Simulation summary

Task: estimate the PBEsol ΔSCF on r2SCAN+rVV10 geometries result for a surface Co atom (bonded to 9 Co, and to Mo of the adsorbate; 0.2 Å below the adsorbate-free surface's top heavy atom) beside the adsorbed product of the step MoF6 → MoF5* + F* on Co(0001) (clean surface) (θ = 1.19 nm⁻²) (remark: its lab check passed, but had no case like this; its calibration, in a metal, may not carry over; the product may have lower forms; about the mean of a spin-split line).
Answer: binding energy E_b of the cobalt 2p3/2 level with respect to the Fermi energy after calibration to one experimental line 778.23 eV